Computed values

MACE-MPA-0 (machine-learned potential) gives chromium substituting for silver in L12 Ag3In (site fraction 1/24) a substitution energy of 0.9 eV.